We ran HSE06@PBE on rhombohedral AlGaIn2O6 (R3) and found that its calculated band gap is 3.44 eV.
We ran GFN1-xTB (tight binding) on tetragonal Y3Si6N11 (P4bm) (-1% uniaxial strain along [001]) and found that its calculated band gap is 0.51 eV.
We ran PBE0 on triclinic Sn2SiGeO8 (P1) (+0.8% biaxial strain in the (010) plane) and found that its calculated band gap is 5.01 eV.
We ran HSE on tetragonal GeSiO4 (I-4) and found that its calculated band gap is 6.51 eV.
We ran HSE06@PBE on HfSnO4 (I41/a) (at 8 GPa) and found that its calculated band gap is 5.12 eV.
When hexagonal BiAuBa (P6_3/mmc) (on the lattice of BaAgBi) is calculated with GGA-PBEsol, the calculated band gap is 0.00 eV.
When rutile stannic oxide (+1.2% shear strain between [100] and [001]) is calculated with HSE06@PBE, the calculated band gap is 2.72 eV. In experiments on SnO2 (P42/mnm), the band gap is 3.6 eV (n-type).
We ran HSE06@PBE on orthorhombic NaGe2N3 (Cmc2_1) and found that its calculated band gap is 3.60 eV.